AgInSe2 (silver indium diselenide) in P3m1, trigonal, (11-20) surface plane, 4.3 Å thick film by PET-OMat-S (machine-learned potential) -> surface energy σ 0.1 J m⁻²
ordered Pt3Al0.5In0.5 in Fm-3m, cubic by r²SCAN -> ΔHf -0.6 eV atom⁻¹